Calculated properties

Formula & Symmetry & System & Functional & Remark & Result & experimental value \\
\hline
NbAu6Ga & P4/mmm & - & BEEF-vdW & - & formation enthalpy 0.08 eV/atom & - \\
Ti$_3$Si$_4$C$_7$ & R3m, #160 & - & HSE & without LO-TO splitting & top zone-centre optical mode 891 cm^-1 & - \\
Sc2GaP & Cmcm & +1% biaxial strain in the (001) plane, other dimensions held & MACE-MPA-0 (machine-learned potential) & - & lowest optical-branch frequency at the BZ center (negative for an imaginary mode) 80.28 cm^-1 & - \\
Sn2CN4 & Aea2 & +2.4% uniaxial strain along [001], other dimensions held & MGGAC & - & calculated min. direct gap 2.451 eV & - \\
GaAl$_2$As$_2$P & Cm, #8 & - & rev-vdW-DF2 & doubtful & effective mass of electrons 0.34 m_e & - \\
InGaSTe$_2$ & Cc, #9 & ε$_{biax}$ = -1.5% in the (001) plane & GGA-PBEsol & doubtful & static k value 13.7 & - \\
3C-silicon carbide & F$\bar{4}$3m, #216 & ε$_{biax}$ = +0.5% in the (110) plane & r²SCAN & - & density ρ 3.194 g/cm³; ⟨d$_{NN}$⟩ 1.889 Å; distance from silicon to the closest atom in its first coordination shell 1.889 Å; longest Si–X distance (X = first-shell neighbor) 1.894 Å; strain component in the direction normal to (110) -0.131 % & unstrained SiC (cubic, F-43m): density = 3.2 g/cm³ (298 K) \\
VMo$_2$N$_3$ & R32, #155 & - & LDA (VWN) & - & electronic density of states near the Fermi level (within about 0.2 eV) 0.516 states/eV per atom & - \\
CaAgSb & P6$_3$mc, #186 & - & GGA-PBEsol & - & formation enthalpy -0.73 eV/atom & - \\
V$_2$MoRu & P4/mmm, #123 & - & MS-B86bl & doubtful: it includes the strain energy of another functional's geometry & formation enthalpy -0.32 eV/atom & - \\
Mg4P6As12S & I-43m & - & r²SCAN & - & calculated bandgap energy 0.72 eV & - \\
Ca4N2ClI & R-3m & +2.4% biaxial strain in the (11-20) plane, other dimensions held & r²SCAN & without LO-TO splitting & top zone-centre optical mode 475 cm^-1 & - \\